Computed values

| compound | system | theory | average Cu–N(ring) bond length [Å] | mean Cu–O(hydroxido) bond length [Å] | number of H-bonds donated to outer-shell waters | number of solute–outer water hydrogen bonds with the solute as acceptor |
|---|---|---|---|---|---|---|
| aqueous [Cu(C2H3N3)(OH)] | linear, singlet, ligand bound by 1 ring N, protonated at ring N; ligand, in any protonation state: 1,2,4-triazole | B3LYP-D4/C-PCM with 12 explicit outer waters | 1.888 | 1.848 | 2 | 3 |